1. amorphous InGaZnO4 of low density (5.53 g/cm³), Ga atom (neighbours O at 1.81, 1.85, 1.85 and 1.86 Å; nearest metal Zn at 2.69 Å; 2.07 Å from the defect) at an O vacancy (charge +2; the missing O was bonded to 3 Ga and 1 Zn; nearest metals Ga at 2.1 Å, Zn at 2.3 Å, Ga at 2.4 Å, Ga at 2.4 Å and Ga at 3.1 Å): HSE06 ΔSCF on r²SCAN geometries (remark: not checked against measurements; a learned potential made the glass; without the cell's charged background, about 0.2 eV higher per unit of positive charge) Ga 2p chemical shift in binding energy, referenced to the average of all Ga sites in the defect-free film 0.60 eV
2. (111) surface of silicon with one H atop every top-layer Si atom, etch step F2(g) → F (on its neighbour Si and a further Si) + F (on the site's own Si), with the surface's Si-Si parted (the first reaction of F2 near the Si-Si back bond of (*Si)3SiH), in-plane supercell area: 1.15 nm2: RPBE//r²SCAN+rVV10 (remark: not checked against measurements) reaction energy referenced to the separated reactants -4.29 eV
3. Al<sub>0.67</sub>Sc<sub>0.33</sub>N (wurtzite), La content 8.33% of cation sites, (0001) film with ε<sub>xx</sub> = ε<sub>yy</sub> = 0% in the film plane, one Al<sub>28</sub>Sc<sub>16</sub>La<sub>4</sub>N<sub>48</sub> SQS supercell, all dipoles reversed together via the layered hexagonal structure: HSE06 on r²SCAN+rVV10 geometries (remark: not checked against measurements) barrier height for polarization switching 303.0 meV per formula unit
4. OH-terminated α-quartz SiO<sub>2</sub>(0001) (geminal silanols, 9.7 OH/nm²), etch step (*O)2SiF2 + HCl(g) + NH3(g) → (*O)SiClF2 + *OH + NH3(g) (HCl breaking the Si-O back bond, with NH3 as the proton's relay), lateral cell size: 1.44 nm²: r²SCAN+rVV10 change in perpendicular dipole moment per cell from the starting surface to the end of the step (positive towards the vacuum, any evolved gas removed) 0.04 e Å
5. bare α-Al2O3(0001), Cl atom (in CH3Cl2Si; bonded to Si) of reacted SiMeCl3 (split into CH3Cl2Si (on Al and O) and Cl (on Al)), coverage 0.73 per nm²: PBEsol ΔSCF on r²SCAN+rVV10 geometries (remark: not checked against measurements; other products may be lower) core-level Cl 2p3/2 binding-energy shift (relative to Cl bonded to Si in gaseous SiMeCl3) -1.34 eV
6. an O vacancy near the interface of amorphous Al2O3 on amorphous In3GaZn2O8, 3.2 Å into the amorphous Al2O3 from interface 1, at a site bonded to 3 Al: TASK (remark: one site in one model; shallow levels aren't counted; a lower structure may be missing) stable charge q between the valence and conduction band edges of a-In<sub>3</sub>GaZn<sub>2</sub>O<sub>8</sub> 2 e
7. gaseous Ag(O2CH), name: (formato)silver: r²SCAN-D4//ωB97X-D3(BJ) (remark: not checked against measurements) ionization energy without geometry relaxation 9.37 eV, adiabatic ionization energy 9.14 eV, EA (vertical) 1.31 eV, electron affinity E(optimized neutral) − E(optimized anion) 1.47 eV, vertical electron detachment energy of the anion 1.72 eV
8. Ti-doped Σ9 (221)[1-10] symmetric tilt grain boundary in fcc Rh, substitutional at Rh site, 1.15 solute atoms/nm²: LAK + Landauer transport (remark: the same calculation in r2SCAN missed its lab check on pure metals' clean boundaries; may not be converged) ΔRA relative to the clean boundary 0.052 fΩ m², area-specific resistance 0.449 fΩ m², mean probability of electron backscattering at the interface 50.5 %, specific Landauer conductance (per unit area) 1.125 ×10¹⁵ S/m²
9. amorphous HfO2 with 6.7 OH per nm², reaction C4H4N* + H* → pyrrole at a full inhibitor layer of pyrrole (bound by pyrrole + OH* → C4H4N* + H2O; 3.3 per nm²), 1.19 nm² cell: transition-state theory on ωB97M-V//r²SCAN+rVV10 (remark: r2SCAN+rVV10 missed its lab check on layers' densities and losses; one patch of a glass that a learned potential made; the loss may only thin the layer) common logarithm of the net per-site reaction rate in s⁻¹ at 150 °C, competition from other reactions ignored 4.2, common logarithm of the net per-site reaction rate in s⁻¹ at 250 °C, competition from other reactions ignored 6.5, common logarithm of the net per-site reaction rate in s⁻¹ at 350 °C, competition from other reactions ignored 7.8, common logarithm of the net per-site reaction rate in s⁻¹ at 450 °C, competition from other reactions ignored 8.5
10. gas-phase reaction Cu(hfac)2(C2H4) → Cu(hfac)2 + C2H4, hfac: hexafluoroacetylacetonato: ωB97M-V//PBE0-D3(BJ) (remark: this method missed its lab check; a ligand is only loosely held) bond dissociation enthalpy at 298 K 28.5 kJ/mol, ΔG<sub>rxn</sub> at 298 K and 1 bar -9 kJ/mol, ΔG<sub>rxn</sub> at 500 K and 1 bar -36 kJ/mol, ΔG<sub>rxn</sub> at 700 K and 1 bar -64 kJ/mol
11. gaseous TeI2, name: tellurium diiodide: ωB97M-V//ωB97X-D3(BJ) Te 5p component of the MO emptied upon vertical ionization 68 %, I 5p component of the MO emptied upon vertical ionization 32 %, root-mean-square orbital radius r<sub>rms</sub> of the electron removed by vertical ionization 2.1 Å
12. GaAs (F-43m), Ga on As's site at the As core of the 90° Shockley partial, Burgers vector 1/6⟨112⟩, line along ⟨110⟩, glide plane (111), core structure: glide set, with the double-period reconstruction, one defect per 16.0 Å of line: DFT (r2SCAN) (remark: not checked against measurements) bulk defect level (+1/0) above E<sub>v</sub> 0.05 eV, bulk defect level (0/-1) above E<sub>v</sub> 0.21 eV, bulk defect level (-1/-2) above E<sub>v</sub> 0.52 eV
13. amorphous indium gallium zinc oxide (In:Ga:Zn = 1:1:2 in atomic ratio) with interstitial hydrogen: DFT (r2SCAN) (remark: a learned potential made the glass; not checked against measurements; some of its traps are shallow in r2SCAN, and may ionise in a larger cell) standard deviation σ across sites of the energy of H bound as O–H beside two trapped electrons with respect to hydridic H, both at charge -1 0.32 eV
14. Li<sub>2</sub>CdSn (Fm-3m), r2SCAN-optimized geometry: LAK (remark: the lattice has imaginary phonons at 295 K in one or more functionals) ballistic-limit conductance per cross-sectional area, current crossing the (001) plane 0.522 ×10¹⁵ S/m², ballistic-limit conductance per cross-sectional area, current crossing the (110) plane 0.580 ×10¹⁵ S/m², ballistic-limit conductance per cross-sectional area, current crossing the (111) plane 0.593 ×10¹⁵ S/m²
15. NBN/Ir(111) adsorption system: optB88-vdW//rev-vdW-DF2 (remark: the same calculation in rev-vdW-DF2 missed its lab check) E<sub>f</sub> [NH<sub>3</sub>(g)/BH<sub>3</sub>(g)/H<sub>2</sub>(g) reference] 0.46 eV
16. reaction MoCl(NH<sub>2</sub>)(g) + e⁻ → Mo(NH<sub>2</sub>)⁺(g) + Cl(g) + 2e⁻: ωB97M-V//ωB97X-D3(BJ) (remark: not checked against measurements) 0 K thermochemical threshold energy 11.20 eV
17. breaking of the Al-N bond in a cluster model of AlN, Al(OH)<sub>2</sub>(H<sub>2</sub>O)-NHAl(OH)<sub>2</sub>(H<sub>2</sub>O), on reaction with HF<sub>2</sub>⁻ in the aqueous phase, microsolvated by 3 extra waters, 1 mol/L etchant, metal binds the entering ligand first: r²SCAN-D4/SMD//B3LYP-D4 (remark: this method missed its lab check; the metal has fewer neighbors than in many solids, so may react far more easily than its film; the metal may hold too few waters; ωB97M-V's barriers on metals are below measured ones; forms with a further bridge, which can be much lower, were left out) largest free energy barrier at 25 °C measured from the reactants or any preceding minimum 42.6 kJ/mol, log10 k (Eyring, per bond, k in s⁻¹, 25 °C, 1 M etchant) 5.3
18. the gas-phase dissociative electron attachment e⁻ + AlMe2(nPr) → AlMe2 + nPr⁻: ωB97M-V//ωB97X-D3(BJ) (remark: not checked against measurements) 0 K thermochemical threshold energy 3.49 eV
19. gas-phase protolysis CuCl + (CH3)2NNH2 → Cu(CH3N(CH3)NH) + HCl: collision-limit rate theory on PW6B95-D3(BJ)//ωB97X-D3(BJ) (remark: the same calculation in ωB97M-V missed its lab check on rates; no saddle was found, and the real rate may be far lower; the pair may be trapped as a complex) upper bound on log10(k<sub>∞</sub>/cm³ molecule⁻¹ s⁻¹) at 100 °C -24.9, upper bound on log10(k<sub>∞</sub>/cm³ molecule⁻¹ s⁻¹) at 200 °C -21.7, upper bound on log10(k<sub>∞</sub>/cm³ molecule⁻¹ s⁻¹) at 300 °C -19.6, upper bound on log10(k<sub>∞</sub>/cm³ molecule⁻¹ s⁻¹) at 400 °C -18.1
20. isolated neutral N–Sn diatomic system, lowest state identified, spin-unrestricted SCF: scalar-relativistic r²SCAN ⟨S²⟩(R = 1.6 Å) 0.77, ⟨S²⟩(R = 1.8 Å) 0.82
21. near-interface Si_In plus H in an a-HfO<sub>2</sub>/a-In<sub>3</sub>GaZn<sub>2</sub>O<sub>8</sub> stack, z = 3.3 Å into amorphous In<sub>3</sub>GaZn<sub>2</sub>O<sub>8</sub>, with z = 0 at interface 1: DFT (r2SCAN) (remark: one site in one model; not checked against measurements) binding energy with respect to atomic H (positive = exothermic binding) at E<sub>F</sub> = E<sub>V</sub> of amorphous In<sub>3</sub>GaZn<sub>2</sub>O<sub>8</sub> 4.18 eV, E<sub>b</sub>(H) at E<sub>F</sub> = midgap of a-In<sub>3</sub>GaZn<sub>2</sub>O<sub>8</sub> (vs. free H atom, E<sub>b</sub> > 0 means bound) 3.59 eV, binding energy with respect to atomic H (positive = exothermic binding) at E<sub>F</sub> = E<sub>C</sub> of amorphous In<sub>3</sub>GaZn<sub>2</sub>O<sub>8</sub> 3.00 eV
22. [TaO(OH)<sub>3</sub>(H<sub>2</sub>O)<sub>2</sub>](aq) + NH<sub>3</sub>(aq) = [TaO(NH<sub>3</sub>)(OH)<sub>3</sub>(H<sub>2</sub>O)](aq) + H<sub>2</sub>O: ωB97M-V/C-PCM//B3LYP-D4 with no outer waters (remark: not checked against measurements, and ωB97M-V/SMD's mean absolute error on binding constants is 8.1 log units) logarithm of the equilibrium constant (log_10 K) at 25 °C 4.3
23. the reaction Mo(NH3)Br* → Mo(NH2)Br* + H* on Mo/N-terminated β-Mo2N(001): rev-vdW-DF2 transition-state N–H bond length for the bond being broken 1.33 Å, TS imaginary mode frequency with a frozen slab (absolute value) 1119 1/cm, transition-state net Bader charge of the adsorbate -0.36 e, ZPE correction to E<sub>a</sub>,fwd -0.17 eV
24. Mg-substituted wurtzite Al<sub>0.67</sub>Sc<sub>0.33</sub>N, 12.5% on cation sites, with 4.17% of N sites vacant to compensate, zero pressure, one Al<sub>26</sub>Sc<sub>16</sub>Mg<sub>6</sub>N<sub>46</sub> SQS: r²SCAN+rVV10 mean net Bader charge of Al 2.49 e, mean net Bader charge of Sc 1.87 e, mean net Bader charge of Mg 1.68 e, mean net Bader charge of N -2.28 e